Calculated properties

- Zr2TiSnO8 (010) surface (P2): r2SCAN surface energy 1.36 J/m2
- Pd3Bi2P (Cmc21), H interstitial: r2SCAN binding energy of one added H atom -0.48 eV, volume that one added H atom takes up 28.4 Å³, change of the cell's net moment with one H atom added 0.00 μB
- MoFe2 Laves phase (P63/mmc): r2SCAN bulk modulus 203 GPa
- Cs4KLiGa2F12 (R-3m): r2SCAN+rVV10 shear modulus 18 GPa, Young's modulus 48 GPa
- Rb2S3 (Cmc21): HSE06 computed band gap 2.40 eV
- cristobalite-type PON (I212121), H interstitial: the study of a defect in HSE06 (with r2SCAN's lattice and size correction) defect's acceptor level by HSE06, above the valence-band top 3.61 eV, defect's deepest level by HSE06, from the nearer band edge 3.17 eV, interstitial hydrogen's donor level below the conduction-band bottom, by HSE06 3.17 eV, formation energy of interstitial H⁺ at the valence-band top, from H2 gas, by HSE06 -1.47 eV
- trirutile Bi2MgO6: r2SCAN+U formation energy -1.49 eV/atom
- NaCu7P8N16 (100) surface (I-4): r2SCAN surface energy 1.65 J/m2